BeMg3S4 (space group I-42m, No. 121) was studied in r²SCAN, where its volume per atom equals 20.4 Å³/atom.

Within r²SCAN+rVV10, As2Ge2S2Te3 (space group R3m, No. 160) is found to have a lowest optical phonon frequency at Γ (imaginary shown as negative) of -92.03 1/cm.